First-principles data

Compound; Case; Functional; Remark; Spin-spin contribution to the zero-field splitting D [MHz]; Spin-spin ZFS parameter abs(E_SS) [MHz]
diamond (C); carbon vacancy (V_C), charge -2, spin 1, about C3v symmetry; r2SCAN on HSE06 geometries; "such values missed their lab check; not corrected for spin contamination"; 3218; 0.00